| Crystal | Space group | Case | Functional | Remark | Result |
|---|---|---|---|---|---|
| cubic boron monoarsenide | - | silver-for-boron substitution, with the pure elements as reservoirs | rev-vdW-DF2 with HSE06 band edges | not checked against measurements | formation energy for E$_F$ in the middle of the band gap 4.04 eV; thermodynamically stable charge state at E$_F$ = E$_{VBM}$ + E$_g$/2 0.00 e |
| ordered Mg$_{0.125}$Zn$_{0.875}$Se | F$\bar{4}$3m, no. 216 | potassium-for-zinc substitution, an ordered alloy, on the 4b site with 4 Se neighbours at a mean 2.47 Å, with the pure elements as reservoirs | r2SCAN with HSE06 band edges | not converged with the cell's size; not checked against measurements | formation energy for E$_F$ in the middle of the band gap 1.16 eV; thermodynamically stable charge state at E$_F$ = E$_{VBM}$ + E$_g$/2 -1 e |
| ordered Ga$_{0.875}$Al$_{0.125}$As | F$\bar{4}$3m, no. 216 | scandium-for-aluminum substitution, an ordered alloy, with the pure elements as reservoirs | HSE06 hybrid DFT | a hybrid suits this metal reservoir poorly; not checked against measurements | formation energy for E$_F$ in the middle of the band gap -0.26 eV; thermodynamically stable charge state at E$_F$ = E$_{VBM}$ + E$_g$/2 0.00 e; E$_f$(q = 0, E$_F$ = E$_{VBM}$) -0.26 eV |
| zinc-blende ZnS | - | rhenium-for-zinc substitution, with the pure elements as reservoirs | r2SCAN with HSE06 band edges | not checked against measurements | formation energy for E$_F$ in the middle of the band gap 4.17 eV; thermodynamically stable charge state at E$_F$ = E$_{VBM}$ + E$_g$/2 1 e |
| zircon (ZrSiO$_4$) | - | tungsten-for-zirconium substitution, with the pure elements as reservoirs | HSE06 hybrid DFT | a hybrid suits this metal reservoir poorly; not checked against measurements | formation energy for E$_F$ in the middle of the band gap 6.59 eV; thermodynamically stable charge state at E$_F$ = E$_{VBM}$ + E$_g$/2 1 e; E$_f$(q = +2, E$_F$ = E$_{VBM}$) 0.82 eV; E$_f$(q = +1, E$_F$ = E$_{VBM}$) 3.36 eV; E$_f$(q = 0, E$_F$ = E$_{VBM}$) 7.33 eV; E$_f$(q = -1, E$_F$ = E$_{VBM}$) 12.64 eV |
| ordered Ga$_{0.5}$Al$_{0.5}$Sb | P$\bar{4}$m2, no. 115 | chromium-for-gallium substitution, an ordered alloy, with the pure elements as reservoirs | rev-vdW-DF2 with HSE06 band edges | not checked against measurements | formation energy for E$_F$ in the middle of the band gap 1.98 eV; thermodynamically stable charge state at E$_F$ = E$_{VBM}$ + E$_g$/2 0.00 e |
| macedonite (lead titanium oxide) | - | interstitial potassium, with the pure elements as reservoirs | rev-vdW-DF2 with HSE06 band edges | a lower state may be missing; not checked against measurements | formation energy for E$_F$ in the middle of the band gap 2.40 eV; thermodynamically stable charge state at E$_F$ = E$_{VBM}$ + E$_g$/2 1 e |
| ordered Hf$_{0.5}$Zr$_{0.5}$O$_2$ | P2$_1$, no. 4 | erbium-for-zirconium substitution, an ordered alloy, with the pure elements as reservoirs | HSE06 hybrid DFT | a hybrid suits this metal reservoir poorly; the guest's 4f shell is frozen; not checked against measurements | formation energy for E$_F$ in the middle of the band gap 0.70 eV; thermodynamically stable charge state at E$_F$ = E$_{VBM}$ + E$_g$/2 -1 e; E$_f$(q = +1, E$_F$ = E$_{VBM}$) 1.81 eV; E$_f$(q = -1, E$_F$ = E$_{VBM}$) 3.57 eV |
| InAl3P4 | P-43m | Re on Al's site, an ordered alloy, with the pure elements as reservoirs | rev-vdW-DF2 with HSE06 band edges | not checked against measurements | formation energy for E$_F$ in the middle of the band gap 3.49 eV; thermodynamically stable charge state at E$_F$ = E$_{VBM}$ + E$_g$/2 0.00 e |
| Al8SbAs7 | F-43m | Fe on Al's site, an ordered alloy, on the 16e site with 3 As + 1 Sb neighbours at a mean 2.49 Å, with the pure elements as reservoirs | r2SCAN with HSE06 band edges | not checked against measurements | formation energy for E$_F$ in the middle of the band gap 1.88 eV; thermodynamically stable charge state at E$_F$ = E$_{VBM}$ + E$_g$/2 0.00 e |
| orthorhombic strontium bismuth tantalum oxide | Cmc2$_1$, no. 36 | boron-for-oxygen substitution, on the 8b site with 1 Ta neighbours at a mean 1.89 Å, with the pure elements as reservoirs | HSE06 hybrid DFT | an unsure finite-size correction; a lower state may be missing; not checked against measurements | formation energy for E$_F$ in the middle of the band gap -2.77 eV; thermodynamically stable charge state at E$_F$ = E$_{VBM}$ + E$_g$/2 5 e; E$_f$(q = +5, E$_F$ = E$_{VBM}$) -12.16 eV |